{"formula": "the reaction Rh(CH2CHCH2)3* → Rh(CH2CHCH2)2* + CH2CHCH2* on Rh(111) precovered with 12.7 H per nm²", "case": "1.57 nm² cell", "xc": "rev-vdW-DF2", "remark": "this method missed its lab check on clean surfaces' barriers; the clean surface was searched harder than the layer; DFT didn't follow the whole path; the clean surface's value is doubtful", "E_TS(covered) − E_TS(clean), both relative to the gas phase [eV]": -0.02}
{"formula": "one Li atom on suspended single-layer 1T-HfSe2 with a closest-spaced pair of V_Se, one per face", "xc": "RPBE on r²SCAN+rVV10 geometries", "remark": "the same calculation in r2SCAN+rVV10 missed its lab check; the empty opening is metastable", "−ΔE_ads at the most stable site, relative to the free atom [eV]": 2.10, "E_TS − E_free atom for penetration through the sheet [eV]": -0.97, "energy of the most strongly bound site measured from the adatom state on the pristine sheet [eV]": 0.35, "transition-state energy for passing through the sheet, relative to an adatom on the pristine sheet [eV]": 1.47}
{"formula": "corundum-type Ga2O3", "case": "N_O, charge state -1, free-carrier scattering neglected, defect concentration 1 × 10²⁰ cm⁻³, directionally averaged", "xc": "PBEsol (partly with r²SCAN force constants) + T-matrix and Boltzmann transport", "remark": "the same calculation in r2SCAN missed its lab check on dopants that give free carriers; the defect's scattering is probably a little low", "lattice thermal conductivity κ_L at 300 K including only the force-constant perturbation of the defect [W/m-K]": 14.9}
{"formula": "rock-salt Al0.75Sc0.25N co-doped with 4.17 at.% Ca and 4.17 at.% Zr (cation basis)", "case": "zero pressure, one Al32Sc12Zr2Ca2N48 SQS", "xc": "r²SCAN+rVV10", "ECN(Zr)": 5.9, "average first-shell bond length of Zr [Å]": 2.162, "ECN(N)": 5.7, "average first-shell bond length of N [Å]": 2.101}
{"formula": "silicon (100) surface in the 2×1 reconstruction with one chlorine atom at each end of every dimer", "case": "etch step (*Si)2(*SiCl)SiCl + H2O(g) + H2O(g) → (*Si)2(*SiCl)Si(OH) + HCl(g) + H2O(g) (H2O replacing Cl, with a second H2O as the proton's relay), 1.18 nm² slab model", "xc": "HSE06-D3(BJ)//r²SCAN+rVV10 with a CCSD(T) cluster correction", "remark": "not checked against measurements", "ΔE_ads of the co-adsorbed reactant pair (negative if favorable) [eV]": -0.25, "ΣE(isolated products) − ΣE(isolated reactants) [eV]": 0.14, "reaction energy before product desorption (relative to isolated reactants) [eV]": -0.47, "combined desorption energy of the two volatile products [eV]": 0.62}
{"formula": "Al interstitial in a-W2N", "case": "relaxation started from the biggest holes in the network, averaged over sites", "xc": "r2SCAN", "remark": "a learned potential made the glass", "Q_B(Al) at the TS of the lowest-E_a hop [e]": 2.10, "volume enclosed by the zero-flux surfaces around Al at the lowest-barrier hop's saddle point [Å^3]": 5.4, "local moment on the Al atom at the top of the lowest migration barrier [μB]": 0.0, "NN distance of Al (saddle point, lowest-barrier hop) [Å]": 1.88}
{"formula": "CH3* on TiSi2(131) (C54 phase, Si/Ti termination, cell with a < b < c)", "xc": "detailed balance with unit sticking on r²SCAN+rVV10//rev-vdW-DF2", "remark": "the same calculation in rev-vdW-DF2 missed its lab check on binding energies", "log10 k_des (s⁻¹) at 200 °C": -6.2, "log10 k_des (s⁻¹) at 300 °C": -2.2, "log10 k_des (s⁻¹) at 400 °C": 0.5}
{"formula": "interstitial Cl in a-InGaZnO4 cooled at a rate of 3 K ps⁻¹", "case": "where the charge -1 state is a chloride ion with Cl bound to one Zn at 2.41 Å and one In at 2.58 Å, Fermi energy at the conduction band edge, relative to half a Cl2 molecule", "xc": "HSE06 (relaxed in HSE06)", "remark": "a learned potential made the glass; not checked against measurements; one site in one model", "formation energy of the defect in the -1 charge state [eV]": 0.01}
{"formula": "perovskite SrTiO3:Mg,La (1 Mg_Ti + 2 La_Sr per 8 f.u.)", "case": "lowest-energy configuration found, zero stress, space group P1, pseudocubic axes a ≤ b ≤ c, single-domain response at 0 K and constant strain", "xc": "LDA", "remark": "the same calculation in r2SCAN+rVV10 missed its lab check; functionals disagree on how polar it is; the cell is polar, so this may be a frozen ferroelectric's response; omits the quantum motion that keeps real SrTiO3 non-polar", "lowest eigenvalue of ε(0)": 122, "second-largest eigenvalue of the total (electronic + ionic) dielectric tensor": 187, "maximum static dielectric eigenvalue ε_max": 224}
{"formula": "amorphous In-Ga-Zn oxide (In:Ga:Zn = 1:1:4)", "case": "Zn atom (bonded to 4 O; 3.93 Å from the defect) at an O vacancy (charge 0; the missing O was bonded to 1 In, 1 Ga and 1 Zn; nearest metals Ga at 1.4 Å, Zn at 1.5 Å, In at 2.8 Å, Ga at 3.3 Å and Zn at 3.5 Å)", "xc": "r2SCAN", "remark": "such values missed their lab check; a learned potential made the glass", "⁶⁷Zn quadrupole coupling constant (C_Q) [MHz]": 14.6, "η (EFG)": 0.88}
{"formula": "non-crystalline HfO2 with 6.7 surface OH groups per square nanometer", "case": "reaction [C5HF6O2]* + Hf(NMe2)4 → NMe2* + [C5HF6O2]Hf(NMe2)3* (Hf(NMe2)4 = tetrakis(dimethylamido)hafnium) at a full inhibitor layer of hexafluoroacetylacetone (enol) (bound by Hhfac + OH* → C5HO2F6* + H2O; 2.5 per nm²), surface cell area 1.19 nm², p = 10 Pa", "xc": "transition-state theory on optB88-vdW//r²SCAN+rVV10", "remark": "not checked against measurements; from a constrained structure, not a true saddle; one patch of a glass that a learned potential made; the final products' energy is unknown; with estimated vibrations", "log₁₀ of the net reaction rate per surface site (s⁻¹) at 150 °C, side reactions ignored": -39.1, "log₁₀ of the net reaction rate per surface site (s⁻¹) at 250 °C, side reactions ignored": -32.9, "log₁₀ of the net reaction rate per surface site (s⁻¹) at 350 °C, side reactions ignored": -28.6}
{"formula": "Ge", "case": "S_Ge, charge-neutral", "xc": "PBEsol", "remark": "rough, as its electronic state depends on the k-points; the host's gap nearly or wholly closes in this functional; the force constants are rough", "on-site IFC of S (softest axis) [eV/Å²]": 3.8, "intermediate principal on-site spring constant k_mid of sulfur [eV/Å²]": 3.8, "largest eigenvalue of the on-site force-constant matrix of S [eV/Å²]": 5.7}
{"formula": "tetragonal Sr:ZrO2 (space group P42/nmc) with 6.25% Sr on the cation sublattice, 3.12% compensating vacancies on the O sublattice and sequential dopant filling of adjacent cation layers perpendicular to the polar phase's c axis", "case": "fully relaxed Zr30Sr2O62 supercell", "xc": "r²SCAN+rVV10", "remark": "the tetragonal cell is distorted, and is tetragonal only on average", "V per cation [Å^3]": 34.17}
{"formula": "cubic AlRu", "sg": "Pm-3m", "case": "free-standing 1.81 nm thick (111) film, thickness 21 atomic layers, two Al-terminated surfaces, T = 300 K, I ∥ [1-21]", "xc": "PBEsol on rescaled r²SCAN geometries", "remark": "not checked against measurements", "ballistic conductance per unit width for a Fermi level shift of -0.2 eV [G₀/nm]": 20.7, "ballistic conductance per unit width for a Fermi level shift of -0.1 eV [G₀/nm]": 20.9, "ballistic conductance per unit width for a Fermi level shift of +0.1 eV [G₀/nm]": 17.9, "ballistic conductance per unit width for a Fermi level shift of +0.2 eV [G₀/nm]": 16.2}
{"formula": "wurtzite Al0.75Sc0.25N with La on 16.7% of the cation sites", "case": "(0001) film at +2% biaxial strain, one quasi-random Al28Sc12La8N48 cell", "xc": "LDA", "remark": "not checked against measurements", "a-axis lattice constant [Å]": 3.407, "lattice parameter c [Å]": 5.005}
{"formula": "gaseous ZrCp(OH)3", "case": "name: (cyclopentadienyl)trihydroxozirconium", "xc": "ωB97X-D3(BJ)", "zero-point energy correction [eV]": 3.319}
{"formula": "gas-phase dissociation As(vinyl)⁻ → As + C2H3⁻", "xc": "ωB97M-V//ωB97X-D3(BJ)", "remark": "not checked against measurements", "dissociation energy at 0 K [eV]": 3.21}
{"formula": "polar Pca2₁ ZrO2 containing Ni on 9.38% of cation sites together with compensating O-site vacancies on 4.69% of O sites", "case": "zero stress, single Zr29Ni3O61 SQS, homogeneous polarization switching via the tetragonal phase", "xc": "r2SCAN", "remark": "not checked against measurements; probably an upper bound", "ferroelectric switching barrier [meV per formula unit]": 21.7}
{"formula": "alpha-Al2O3", "sg": "R-3c", "case": "In on Al's site, charge -2, In relaxed off the site, no free-carrier scattering, 1e20 defects/cm³, averaged over directions", "xc": "r²SCAN + T-matrix and Boltzmann transport", "remark": "this method missed its lab check on dopants that give free carriers; the defect's scattering is probably a little low; may not be converged in the phonon mesh", "lattice thermal conductivity κ_L at 300 K for a boundary mean free path of 20 nm [W/m-K]": 9.83, "lattice thermal conductivity κ_L at 300 K for a boundary mean free path of 100 nm [W/m-K]": 14.6, "lattice thermal conductivity κ_L at 300 K for a boundary mean free path of 1000 nm [W/m-K]": 20.5}
{"formula": "the aqueous oxidation of the Ge-H bond of Ge(SiH3)F2-H (a cluster model of SiGe) by HO2⁻", "case": "3 further explicit waters, etchant at 1 mol/L, multistep oxidation", "xc": "ωB97M-V/C-PCM//B3LYP-D4", "remark": "this method missed its lab check; probably too high, as this functional overestimates saddles with a long O-O bond", "ΔG(isolated reactants → TS2) at 25 °C (H-O forms while Ge-H and O-O break in TS2) [kJ/mol]": 74.9}
{"formula": "the gas-phase dissociative ionization e⁻ + PO2(OH) → PO(OH)⁺ + O + 2 e⁻", "xc": "PBE0-D3(BJ)//ωB97X-D3(BJ)", "remark": "not checked against measurements", "thermochemical threshold at 0 K [eV]": 15.72}
{"formula": "hexagonal WC", "sg": "P-6m2", "case": "free-standing 1.77 nm thick (10-10) film, 14 atomic layers thick, inequivalent surfaces, C termination on top", "xc": "RPBE on rescaled r²SCAN geometries", "remark": "functionals differ widely on its moments", "highest atom-resolved magnetic moment [μB]": 0.06, "minimum local magnetic moment (negative if antiparallel to the largest) [μB]": 0.00, "sum of local magnetic moments per 14-atom cell [μB]": 0.07}
{"formula": "single Pt atom on freestanding 1H-phase TaS2 monolayer with two S vacancies on opposite faces at nearest sites", "case": "at its landing site", "xc": "rev-vdW-DF2", "remark": "the same calculation in r2SCAN+rVV10 missed its lab check", "out-of-plane distance from the centre plane of the sheet [Å]": 1.20}
{"formula": "Si(CH3)(CHCH2) adsorbate on the aluminum-terminated (001) face of θ-CuAl2", "xc": "optB88-vdW//rev-vdW-DF2", "remark": "the same calculation in rev-vdW-DF2 missed its lab check", "ΔE_f (vs. CH4(g), SiH4(g), H2(g)) [eV]": 1.32}
{"formula": "O vacancy that has trapped two H in amorphous Ga–Zn oxide of composition Ga:Zn = 1:5", "case": "averaged across sites", "xc": "HSE06 (relaxed in HSE06)", "remark": "a learned potential made the glass; not checked against measurements; the RPA puts such levels lower in energy", "(2+/0) defect level below the bottom of the conduction band [eV]": -0.02, "(+2/0) charge transition level below the conduction band minimum, after any downhill hop in each charge state [eV]": 0.01}
{"formula": "trigonal Te", "sg": "P3_121", "case": "C_Te", "xc": "r²SCAN+rVV10 with HSE06 band edges", "remark": "a further charge may be stable; this method missed its lab check", "most positive stable charge state [e]": 0.00}
{"formula": "reaction Co(iPr-amd)2* → Co(iPr-amd)* + iPr-amd* on Co/Si-terminated CoSi(100)", "case": "iPr-amd: N,N'-diisopropylacetamidinate", "xc": "rev-vdW-DF2", "remark": "this method missed its lab check; the barrier may be far too high, as the path may not begin at the reactant's lowest pose; only an estimate, as no saddle converged", "E_TS relative to the gas-phase reactant [eV]": -2.91}
{"formula": "hexagonal AlMgY", "sg": "P-62m", "case": "r²SCAN geometry", "xc": "r²SCAN + SOC", "v_F (Fermi-surface average) [×10⁵ m/s]": 4.47}
{"formula": "Zn/1H-MoSe2 monolayer with one upper-face Se monovacancy (one Zn atom, no substrate)", "xc": "rev-vdW-DF2 on r²SCAN+rVV10 geometries", "remark": "the same calculation in r2SCAN+rVV10 missed its lab check", "−ΔE_ads at the most stable site, relative to the free atom [eV]": 0.74, "E_TS − E_free atom for penetration through the sheet [eV]": 3.17, "energy of the most strongly bound site measured from the adatom state on the pristine sheet [eV]": -0.59, "transition-state energy for passing through the sheet, relative to an adatom on the pristine sheet [eV]": 3.32}
{"formula": "aurostibite (AuSb2)", "case": "r²SCAN geometry", "xc": "r²SCAN + SOC", "v_F (Fermi-surface average) [×10⁵ m/s]": 7.56}
{"formula": "reaction Ir(acac)3* → Ir(CH3C(O)CC(CH3)O)(acac)2* + H* on Ir(111) precovered with 1.2 acac per nm²", "case": "1.61 nm² cell, acac: acetylacetonate", "xc": "RPBE//rev-vdW-DF2", "remark": "any barrier to entering the layer is left out", "E_TS relative to the gas-phase reactant [eV]": 3.24}
{"formula": "gaseous Mn(MeCp)(CO)", "case": "name: carbonyl(methylcyclopentadienyl)manganese", "xc": "B2GP-PLYP-D3(BJ)//ωB97X-D3(BJ)", "remark": "not checked against measurements; spin-contaminated", "vertical ionization energy [eV]": 6.14, "adiabatic electron affinity [eV]": 0.47, "vertical photodetachment energy of the anion [eV]": 0.70}